DFT results

When the reaction AsH2* + H* → AsH* + H2(g) (elimination from an adsorbed fragment; the group's H leaves with the other site's H) at two bonded surface atoms (Ge-AsH2 and Ge-H) on otherwise H-terminated Ge(110) (cell cross-section 1.36 nm² parallel to the surface) is calculated with r²SCAN+rVV10, the H-H distance at the transition state (a bond that the reaction forms) is 0.78 Å, the As-H distance at the transition state (a bond that the reaction breaks) is 2.41 Å, the Ge-H distance at the transition state (a bond that the reaction breaks) is 2.36 Å and the lower bound on the transition state's imaginary frequency is 263 cm-1. We ran r²SCAN+rVV10 on the reaction Si-H* + SiH3Me → Si-SiH2Me* + H2 (ligand exchange on a hydrogen-ended surface) on hydrogen-passivated Si(100)-2×1 surface with one H bonded to each dimer Si atom (calculated in a cell of 1.18 square nanometers) and found that its H-H distance at the transition state (a bond that the reaction forms) is 1.14 Å, its Si-Si distance at the transition state (a bond that the reaction forms) is 2.65 Å, its Si-H distance at the transition state (a bond that the reaction breaks, shorter of two) is 1.70 Å, its Si-H distance at the transition state (a bond that the reaction breaks, longer of two) is 1.87 Å and its lower bound on the transition state's imaginary frequency is 1329 cm-1. When the reaction O-H* + SnH4 → O-SnH3* + H2 (first ligand exchange) on hydroxylated rutile SnO2(110), with 4.7 terminal OH and 4.7 bridging OH per nm² (1.29 nm² cell) is calculated with r²SCAN+rVV10 (remark: sensitive to the slab's thickness), the H-H distance at the transition state (a bond that the reaction forms) is 0.88 Å, the Sn-O distance at the transition state (a bond that the reaction forms) is 2.26 Å, the O-H distance at the transition state (a bond that the reaction breaks) is 1.37 Å, the Sn-H distance at the transition state (a bond that the reaction breaks) is 2.01 Å and the lower bound on the transition state's imaginary frequency is 319 cm-1.